DFT results

Ba5Zn6 in P-6m2 / LDA / calculated E_gap: 0.00 eV
Hg2AsCl2 in C2/m, No. 12, neutral Hg vacancy defect (Vac_Hg) (next to 1 As and 1 Cl), relative to the pure elements, supercell of 40 atoms / PBEsol / formation enthalpy: 2.94 eV